Calculated properties

When Na2Zn2GeSn (P-6m2) is calculated with PET-OMat-S (machine-learned potential), the formation energy is -0.07 eV per atom.
When Ti4CoPt (P4/mmm) is calculated with PBEsol, the formation energy is -0.50 eV per atom.
We ran SevenNet-0 (machine-learned potential) on ZnPb2Sn2Te5 (R3m) and found that its formation energy is -0.34 eV per atom.
We ran LDA on CaSn2Bi2 (R-3m) and found that its formation energy is -0.32 eV per atom.
When ZrSc2Ti3Sn3 (Amm2) is calculated with r²SCAN, the formation energy is -0.48 eV per atom.
When HfMo2Si3C6 (P3m1) is calculated with r²SCAN, the formation energy is 0.07 eV per atom.
We ran AM05 on K2YBiS4 (P2/m) and found that its formation energy is -1.40 eV per atom.
We ran SG4 on ZnGe3C2 (P3m1) and found that its formation energy is 0.78 eV per atom.
We ran PBEsol on Fe4PtPd3 (C2/m) and found that its formation energy is -0.08 eV per atom.
We ran PBEsol on Ba3Sc2ZrO9 (P-3m1) and found that its formation energy is -3.08 eV per atom.
We ran r²SCAN on W3Mo3Ni2 (P4mm) and found that its formation energy is 0.19 eV per atom.
We ran r²SCAN on Sb2STe2 (Cm) (remark: doubtful: it includes the strain energy of another functional's geometry) and found that its formation energy is -0.12 eV per atom.
We ran N12 on IrNi3Ag4 (R3m) (remark: doubtful: it includes the strain energy of another functional's geometry) and found that its formation energy is 0.24 eV per atom.
We ran LAK on Co2FeB2 (P4/mbm) (remark: doubtful: it relaxed to a cell whose proportions differ from the given one's by over 8%) and found that its formation energy is -0.03 eV per atom.
When K2VI5Br (I4mm) is calculated with PBEsol, the formation energy is -1.09 eV per atom.
We ran r²SCAN on In2AlN2Sb (P-3m1) and found that its formation energy is -0.14 eV per atom.
We ran HSE06+D3(BJ) on NbS3 (Cmcm) and found that its formation energy is -1.02 eV per atom.
When Fe2Si8As3P5 (P1) (P1 order with 53% unlike pairs) is calculated with r²SCAN, the formation energy is -0.20 eV per atom.
We ran PET-OMat-S (machine-learned potential) on Ta2Nb2Ir5 (Immm) and found that its formation energy is -0.53 eV per atom.
When HfTa3CN2 (Imm2) is calculated with mBEEF (remark: doubtful: it includes the strain energy of another functional's geometry), the formation energy is -0.94 eV per atom.
When Be2Zn3SSe4 (R3m) is calculated with HSE06, the formation energy is -0.85 eV per atom.
When In2AlSbAs2 (P-3m1) is calculated with BEEF-vdW, the formation energy is -0.02 eV per atom.
When TaNbRu2Co2 (Imm2) is calculated with OFR2 (remark: doubtful: it includes the strain energy of another functional's geometry), the formation energy is -0.12 eV per atom.
We ran PET-OMat-S (machine-learned potential) on TiRuAs (P-62m) and found that its formation energy is -0.68 eV per atom.